r²SCAN gives Np2CoSb3 in P4mm a calculated density of 9.70 g/cm^3, a decomposition energy ΔEd (compound minus competing phases) of 68 meV per atom, a cohesive energy Ec of 4.12 eV atom⁻¹ and a DOS(EF) of 0.55 per eV per atom.

r²SCAN gives AcZrN2 in P4/nmm a calculated density of 8.23 g/cm^3, a decomposition energy ΔEd (compound minus competing phases) of 80 meV per atom, a cohesive energy Ec of 6.23 eV atom⁻¹ and a DOS(EF) of 0.27 per eV per atom.